r2SCAN on r2SCAN+rVV10 geometries gives a free-standing (100) film of 6 cation layers cut from body-centred tetragonal (P42/mnm) GaN (indexing cell 5.5 × 5.5 × 3.2 Å, surface cell 2×1, H₂O coverage per face: 2 per 35 Å²) (remark: not checked against measurements) a relative energy (bulk P63mc wurtzite plus free H₂O at 0 K set to zero) of 17.5 meV per cation and an energy of the crystal that it was cut from relative to the bulk wurtzite (P63mc) phase of 112.8 meV per cation.

LDA on r2SCAN+rVV10 geometries predicts that an unsupported w-AlN(11-20) film (P6_3mc, 10 cation layers) (with 3 adsorbed H₂O per face in a 27 Å² surface unit cell) (remark: not checked against measurements) has a relative energy (bulk P63mc wurtzite plus free H₂O at 0 K set to zero) of -438.5 meV per cation.